Calculated properties

Formula  Symmetry  System  Method  Effective mass of electrons [mₑ]
InGa4PSb4  I-4  -  DFT (r2SCAN)  0.03
CsNa2TaSe4  I-42m, no. 121  -  AM05  0.88
Cs4Au2BiP  Amm2, no. 38  -  DFT (PBEsol)  0.47
GaAl4PSb4  R3m, no. 160  -  DFT (r2SCAN)  0.14
CsK2Cu3C6  C2/m, no. 12  -  hybrid DFT (HSE06)  0.54
Ta2Se5  Pmmn  -2% biaxial strain in the (001) plane  HSE06+D3  0.43
Cs6TeSO8F2  F-43m, no. 216  biaxially strained by -1.5% in the (111) plane  hybrid DFT (HSE06)  0.75
NaAgI6  P-1, no. 2  (001) biaxial strain, ε_∥ = +1.5%, ε_⊥ = 0  MS-PBEl  1.17
In2Al4As3P3  P3m1, no. 156  biaxially strained by +0.75% in the (0001) plane  DFT (PBEsol)  0.35
LiLuRhSb  F-43m, no. 216  -  DFT (r2SCAN)  0.32
CaSnCl4  C2/m, no. 12  at the lattice parameters of CaSnBr4  hybrid DFT (HSE06)  0.97
trilithium niobate  P2/c, no. 13  -  DFT (PBEsol)  1.61